Calculated properties

## NiCu2 (Immm)
DFT (PBEsol) results
remark: doubtful
D(E) averaged from about 0.2 eV below to about 0.2 eV above EF: 0.622 states/eV per atom

## NiPtSi2 (Pmc21)
DFT (PBE) results
volume: 13.8 Å^3/atom

## FeZr6Te2 (P31m), substitutional Se on the Te site, 1 in 6
r2SCAN meta-GGA results
unit cell dimension a: 7.768 Å
cell parameter along the c axis: 3.591 Å
average bond length at the dopant site (9 nearest neighbors): 2.928 Å
volumetric strain based on volume per atom: -1.402 %

## B2NP(11-20) slab (R3m), 4.3 Å film
DFT (PBEsol) results
γ_surf: 1.11 J/m²

## SnTiTe4 (P3m1), substitutional Ga on the Sn site, 1 in 4
SevenNet-l3i5 (machine-learned potential) results
remark: doubtful: it includes the strain energy of another functional's geometry
ΔE_sub: -0.10 eV

## GaSc2N3 (I4/mmm)
PET-OMAD-S+D3(BJ) (machine-learned potential) results
volume: 10.4 Å^3/atom

## CuFe (P4/mmm)
MACE-MPA-0 (machine-learned potential) results
volume: 12.0 Å^3/atom

## ilmenite-type lithium niobate, substitutional Cd on the Li site, 1 in 8
DFT (PBE) results
ΔE_sub: 3.65 eV

## GaCo3(0001) slab (P63/mmc), 6.1 Å film
r2SCAN meta-GGA results
work function: 4.89 eV

## palladium(II) selenide (PdSe) (P63/mmc), (10-10) surface, 13.3 Å film
DFT (PBEsol) results
work function: 5.24 eV

## BiSb3S3Te3 (Cm)
PBE+D3(BJ) results
directionally averaged hole effective mass (harmonic mean): 0.194 mₑ

## diamond-cubic Ge (Fd-3m), (001) surface, 7.1 Å film, hydrogen-capped
MACE-MPA-0 (machine-learned potential) results
excess energy per unit surface area vs. the bulk and free H2 molecules: 0.553 J/m²